Sr4Al5Ga (Amm2) by r2SCAN -> E_f -0.3 eV per atom
RuFeP4 (P2/m) by r2SCAN -> E_f -0.5 eV per atom
ScGe3O6H3 (R3m) by PBEsol -> E_f -1.4 eV per atom
PbSnCdSe3 (I4mm) by PBEsol -> E_f -0.5 eV per atom
tetragonal Ti3Ni2Al (P4/mmm, No. 123) by HSE06 -> E_f -0.3 eV per atom
orthorhombic CaZnO2 (Pmmn, No. 59) by optB88-vdW -> E_f -2.5 eV per atom
orthorhombic LuGaO3 (Imma, No. 74) by PBEsol -> E_f -2.7 eV per atom
tetragonal CaRu2BPb2 (P4/mmm, No. 123) by HSE06 (remark: doubtful: it includes the strain energy of another functional's geometry) -> E_f -0.2 eV per atom